First-principles data

rev-vdW-DF2 gives an atomic I adlayer on N-terminated ε-TaN(101̄1) (A = 1.12 nm²) (remark: not checked against measurements) an average formation energy per adsorbate with respect to I2 gas, 0.9 adsorbates/nm² of -2.68 eV, an average formation energy per adsorbate with respect to I2 gas, 1.8 adsorbates/nm² of -2.71 eV, an average formation energy per adsorbate with respect to I2 gas, 2.7 adsorbates/nm² of -2.71 eV, an average formation energy per adsorbate with respect to I2 gas, 3.6 adsorbates/nm² of -2.72 eV, an average formation energy per adsorbate with respect to I2 gas, 4.5 adsorbates/nm² of -2.41 eV and an average formation energy per adsorbate with respect to I2 gas, 5.4 adsorbates/nm² of -2.20 eV.
HSE06-D3(BJ)//r2SCAN+rVV10 gives the ligand transfer F* + Si(CH3)3(NMe2) → NMe2* + SiF(CH3)3, which hands NMe2 to a top Al atom (originally bonded to 3 O and 3 F) on fluorine-passivated α-Al₂O₃(0001) with 15.3 fluorine atoms per nm² (cell area 1.37 nm²) (remark: r2SCAN+rVV10 missed its lab check on barriers; a higher saddle may lie on the way; a surface atom is also pulled from its site) a reaction barrier with respect to the adsorbed reactant of 2.59 eV, a transition state energy with respect to the separated reactants of 2.00 eV and a backward barrier from the adsorbed product state of 0.54 eV.
r2SCAN with semicore states gives an O atom (bonded to 1 In, 1 Ga and 2 Zn at 1.84 to 2.17 Å) in InGaZnO₄ (amorphous, quench rate = 270 K/ps) (pristine structure from quench run 2) (remark: such values missed their lab check; a learned potential made the glass) a ¹⁷O QCC (C_Q) of -2.37 MHz.
r2SCAN+rVV10//rev-vdW-DF2 predicts that decomposition of adsorbed Mo(CO)₅ to adsorbed Mo(CO)₄ and adsorbed CO on the Mo(321) surface (remark: the same calculation in rev-vdW-DF2 missed its lab check; the barrier may be too low, as DFT didn't follow the whole path) has an activation energy from the adsorbed reactant of 0.07 eV.
HSE06-D3(BJ)//r2SCAN+rVV10 gives the reaction Hf-O-H* + SiH3(NiPr2) → Hf-O-SiH3* + HNiPr2 (next cycle's ligand exchange; following O-H* + HfCl4 → O-HfCl3* + HCl and then O-HfCl3* + H2O → O-HfCl2(OH)* + HCl and then O-HfCl2(OH)* + H2O → O-HfCl(OH)2* + HCl and then O-HfCl(OH)2* + H2O → O-Hf(OH)3* + HCl; the grafted Hf is bonded to one O and one OH of the surface) on silanol-terminated SiO₂(101) in the α-cristobalite structure, α_OH = 4.9 OH/nm² (single silanols only) (surface supercell of 1.63 nm²) (remark: r2SCAN+rVV10 missed its lab check on barriers) an activation energy with respect to the adsorbed reactant of 0.40 eV, an E_TS relative to separated reactants of -0.44 eV, a backward barrier from the adsorbed products of 1.04 eV and an energetic span δE, max(E_j − E_i) with state j after state i, desorption included of 0.75 eV.
scalar-relativistic r2SCAN predicts that an isolated pair of neutral F and Ca atoms (lowest electronic state found, spin-unrestricted) has a number of unpaired electrons (n_α − n_β) at r = 0.125 Å of 1, a number of unpaired electrons (n_α − n_β) at r = 0.15 Å of 1, a number of unpaired electrons (n_α − n_β) at r = 0.2 Å of 1, a number of unpaired electrons (n_α − n_β) at r = 0.25 Å of 1, a number of unpaired electrons (n_α − n_β) at r = 0.3 Å of 1 and a number of unpaired electrons (n_α − n_β) at r = 0.35 Å of 1.
optB88-vdW//r2SCAN+rVV10 gives the reaction RuCp2 → C10H9Ru* + H* (by C-H scission, with the H going to the surface's N; RuCp2 = bis(cyclopentadienyl)ruthenium) at a full inhibitor layer of acetylacetone (enol) (bound by Hacac → C5H7O2* + ½ H2; 3.4 per nm²), less one molecule per cell, on bare TiN(100) (1.78 nm² cell) (remark: not checked against measurements) an E_TS relative to the separated reactants of 1.82 eV, an energy barrier with respect to the adsorbed state of 2.50 eV, a ΔE‡ shift of the TS level by the inhibitor (inhibited − uninhibited, best site on each) of 1.51 eV and a ΔE_rxn (separated reactants → adsorbed products) of 1.38 eV.
CCSD(T)//ωB97X-D3(BJ) predicts that the reaction of SiH₂I₂ with SiH₄ to form SiH₃SiH₂I and HI in the gas phase (remark: not checked against measurements; its basis overbinds saddles with such heavy atoms, so the barrier is probably too low) has an enthalpic barrier at 298 K from infinitely separated reactants along the singlet reaction path of 206.8 kJ mol⁻¹.
r2SCAN predicts that an O atom (bonded to 1 In and 2 Ga; to 2 Ga without the defect; 3.72 Å from the defect) at an O vacancy (charge +2; the missing O was bonded to 2 In, 1 Ga and 1 Zn; nearest metals Zn at 2.5 Å, In at 2.8 Å, Ga at 2.8 Å, In at 3.3 Å and In at 3.5 Å) in amorphous indium gallium zinc oxide with an atomic ratio of In:Ga:Zn = 3:2:1 (remark: such values missed their lab check; a learned potential made the glass; includes a lasting rearrangement of the glass) has a ¹⁷O QCC (C_Q) of 6.61 MHz and an EFG asymmetry parameter η of 0.35.
optB88-vdW//rev-vdW-DF2 predicts that the Ru(CO)₂ adsorbate on Ru(0001) (remark: the same calculation in rev-vdW-DF2 missed its lab check) has a formation energy taking Ru(s), CH₄(g), H₂O(g) and H₂(g) as the reference states of 2.70 eV.
PBE0-D3(BJ)//ωB97X-D3(BJ) gives the gas-phase dissociation Hf(EtCp)(NMe2)2 → Hf(NMe2)2 + EtCp (remark: not checked against measurements) a D_0 of 4.23 eV.
optB86b-vdW on r2SCAN geometries predicts that Ru diffusion via vacancies in Mo₂N in #141 (substituting for Mo, as a complex with a vacant Mo site) (remark: not checked against measurements; the host's order may not be its lowest; the perfect host can distort, which makes this less sure; may not be converged with the cell's size; the host rearranges differently round the pair and the lone vacancy) has an impurity–vacancy binding energy (positive if attractive) of 0.30 eV.
HSE06 ΔSCF on r2SCAN geometries predicts that Cl on O's site next to interstitial H in monoclinic ZrO2 in P21/c (charge 0, on the O site with 3 Zr at 2.05 to 2.16 Å, atom: Zr with 6 O at 2.05 to 2.35 Å, 1 H at 2.14 Å and 1 Cl at 2.77 Å, 2.1 Å from the defect) (remark: such values missed their lab check, which had only other elements) has a ΔE_B(Zr 3d) relative to the perfect crystal of 0.17 eV.
RPBE//rev-vdW-DF2 predicts that the reaction CHNH2* → CNH2* + H* on Al/Rh-terminated RhAl(110) has an activation energy from the adsorbed reactant of 0.76 eV.
r2SCAN predicts that an In atom (neighbours O at 2.07, 2.11, 2.12 and 2.13 Å; H at 1.89 Å; nearest metal In at 3.25 Å; 1.89 Å from the defect) at an O vacancy holding one H (charge +1; as H on metal; the missing O was bonded to 3 In and 1 Zn; nearest metals In at 2.1 Å, In at 2.3 Å, Zn at 2.4 Å, In at 2.7 Å and Zn at 3.1 Å) in amorphous indium gallium zinc oxide with an atomic ratio of In:Ga:Zn = 4:2:3 (remark: not checked against measurements; a learned potential made the glass; without the cell's charged background, about 0.2 eV higher per unit of positive charge; with the core hole its sign may differ) has an initial-state chemical shift of the In 1s binding energy from its mean in the defect-free film of 0.05 eV and an In 1s BE shift (initial state only, same atom, defective minus pristine) of 0.20 eV.
scalar-relativistic r2SCAN predicts that a two-atom system of uncharged Li and Pt in free space (lowest unrestricted SCF solution located) has a ⟨S²⟩ at 0.125 Å of 0.75, a ⟨S²⟩ at 0.15 Å of 0.75, a ⟨S²⟩ at 0.2 Å of 0.75, a ⟨S²⟩ at 0.25 Å of 0.75, a ⟨S²⟩ at 0.3 Å of 0.75 and a ⟨S²⟩ at 0.35 Å of 0.75.
rev-vdW-DF2//r2SCAN+rVV10 predicts that EtOH adsorbed on bare monoclinic HfO2(001) (coverage 0.95 per nm², reacted: split into C2H5O (on Hf) and H (on O), 1 O-H bond opened) (remark: the surface is metastable, as it has a lower form; other products may be lower) has an adsorption energy with surface reaction, referenced to the gas-phase molecule (exothermic negative) of -2.41 eV.
r2SCAN predicts that Ti replacing Ga at an edge-type threading dislocation with an a-type Burgers vector in GaN in #186 (Burgers vector 1/3⟨11-20⟩, line along [0001], glide plane (1-100), core structure: 5/7 ring, one defect per 10.4 Å of line) has a distance between titanium and its closest atom in the bulk, charge +1 of 1.93 Å and a Löwdin charge of Ti in the bulk, charge state +1 of 1.34 e.
r2SCAN predicts that monoclinic ZrO₂ (P21/c) with uncompensated O vacancies on 3.12% of O sites (epitaxially constrained to the polar phase's 0% biaxially strained (001) plane, in its own most stable orientation, Zr₃₂O₆₂ cell) (remark: not checked against measurements) has a pseudocubic short-axis length of 5.074 Å, a middle pseudocubic lattice parameter of 5.282 Å and a longest pseudocubic lattice constant of 5.298 Å.
PBE0-D3(BJ)//ωB97X-D3(BJ) predicts that the gas-phase ion-pair formation e⁻ + SeCl(SMe) → Se(SMe)⁺ + Cl⁻ + e⁻ (remark: not checked against measurements) has a 0 K thermochemical limit for the reaction of 7.40 eV.
r2SCAN+rVV10//rev-vdW-DF2 predicts that the dissociation of adsorbed CH₂CCCHCHC into adsorbed CHCCCHCHC and H on Ir(211) (remark: not checked against measurements) has a reaction energy with each species adsorbed separately of -0.42 eV.
r2SCAN ΔSCF predicts that an O atom (neighbours Zn at 1.94 Å (which has 4 O), In at 2.09 Å (6 O), In at 2.11 Å (5 O); 2.63 Å from the defect) at interstitial H (charge -1; as H on metal; nearest metals In at 1.8 Å, In at 2.1 Å, Zn at 2.2 Å, Zn at 2.8 Å and Ga at 3.0 Å) in amorphous indium gallium zinc oxide with an atomic ratio of In:Ga:Zn = 4:1:1 (remark: not checked against measurements; a learned potential made the glass; the structure isn't a minimum in HSE06; usually not the lowest form at this charge; without the cell's charged background, about 0.2 eV higher per unit of positive charge) has an O 1s core-level binding energy shift relative to the O average in the defect-free film of -0.76 eV.
CCSD(T)//ωB97X-D3(BJ) predicts that dissociative electron attachment to gas-phase GeCl(OH)₃ producing GeCl(OH)₂⁻ and OH (remark: not checked against measurements) has a 0 K thermochemical limit for the reaction of 1.39 eV.
HSE06 ΔSCF predicts that an O atom (bonded to 2 Si at 1.62 to 1.63 Å with an angle of 125°; 5.0 Å into the amorphous SiO2 from the interface at the Si face (0001) of 4H-SiC) in a stack of SiO₂/4H-SiC (polar faces, model 3) (remark: atoms' shifts narrowly missed their lab check; one small model of the interface) has an O 1s binding energy shift relative to the average inside the amorphous SiO₂ of -0.13 eV.
rev-vdW-DF2//r2SCAN+rVV10 gives the reaction N(surface) + 3 HCl(g) → 3 Cl(surface) + NH3(g) on rearranged form of bare β-Si3N4(0001), after replacing 0.7 N per nm² by 3 Cl each (1.50 nm² cell) (remark: not checked against measurements; a rebuilt layer, which a real surface needn't reach; its edge-sharing tetrahedra may be unusually reactive) a mean energy of reaction for building up this coverage from zero of -5.92 eV.
transition-state theory on rev-vdW-DF2//r2SCAN+rVV10 (no better than guessing on published processes) predicts that the initial uptake of tricarbonyl(trimethylenemethane)ruthenium after the inhibitor trimethoxy(propyl)silane (100 Pa; a layer with a one-molecule gap in each cell wherever it stays) on TiN(111) with a full O layer on the sites of the next N layer and one third of the O terminated by H, versus amorphous SiO₂ (4.1 OH/nm²) (precursor partial pressure 10 Pa) (remark: this method missed its lab check on sticking probabilities; first steps on ideal surfaces, not a film's selectivity; one patch of a glass that a learned potential made; the reference surface relaxed to a lower form; the slab has a lower form; this approach missed its lab check on selectivity; uptake on oxidised TiN is rough) has a log₁₀ of the uptake selectivity ratio, oxidized TiN over SiO₂, at 150 °C of -7.4.
LAK on r2SCAN geometries predicts that an In atom (neighbours O at 2.08, 2.11, 2.13 and 2.16 Å; nearest metal Zn at 3.13 Å; 2.22 Å from the defect) with the most spin in its sphere at an O vacancy (charge +1; the missing O was bonded to 3 In and 1 Ga; nearest metals Ga at 1.7 Å, In at 2.2 Å, In at 2.5 Å, In at 2.9 Å and In at 3.4 Å) in amorphous indium gallium zinc oxide with an atomic ratio of In:Ga:Zn = 3:1:1 (remark: a learned potential made the glass; this form is never the stable one in HSE06) has a s-orbital spin population in the atom's PAW sphere of 0.067 electrons, an on-site p spin magnetisation within the PAW radius of 0.064 electrons and a n_d↑ − n_d↓ in the atom's PAW sphere of 0.009 electrons.
RPBE//rev-vdW-DF2 gives the surface step Si₂H₆* + I* ⟶ SiH₃SiH₂* + HI* on tetragonal MoSi₂(112) terminated by Si an E_a relative to separately adsorbed reactants of 1.35 eV.
r2SCAN+rVV10 predicts that wz-GaN with a cation-site B concentration of 16.7% ((0001)-oriented film at +2% epitaxial strain, biaxial, one Ga₄₀B₈N₄₈ special quasirandom structure, uniform switching through the hexagonal layered (h-BN-type) phase) (remark: this method missed its lab check; real films switch at far lower fields) has an ideal coercive field from the steepest point of the switching energy profile, forward of 36.4 MV/cm and a homogeneous-switching coercive field from the path's steepest slope, backward of 35.8 MV/cm.
HSE06-D3(BJ)//r2SCAN+rVV10 with a ωB97M-V cluster correction gives the reaction B2H6(g) → BH3* + BH3(g) (dissociative adsorption) at the two atoms of one dimer (bare Si and bare Si) on otherwise Cl-covered Si(001)-2×1 (2.36 nm² cell) (remark: not checked against measurements) an E_ads before reaction (negative = bound) of -0.50 eV and a net reaction energy including product desorption, from separated reactants to separated products of -0.20 eV.
r2SCAN with HSE06 band edges gives interstitial N in 3C-SiC in F-43m (remark: a lower state may be missing) a (2+/1+) CTL above the VBM of 0.54 eV, a (2+/1+) CTL below the CBM of 1.68 eV, a (1+/0) CTL above the VBM of 1.25 eV and a (1+/0) CTL below the CBM of 0.98 eV.
PBE0-D3(BJ)/SMD//B3LYP-D4 predicts that hydrolysis of the Si–Ge bond in the SiGe cluster model SiH(SiH₃)₂-GeH₃ by H2O in aqueous solution (direct pathway with no adduct intermediate, in pure water, 3 extra water molecules treated explicitly) (remark: this method missed its lab check; in ωB97M-V/SMD it lies below a neighboring minimum, so is no barrier from that side) has a ΔG(separated reactants → TS2) at 25 °C (H transfer) of 128.9 kJ mol⁻¹.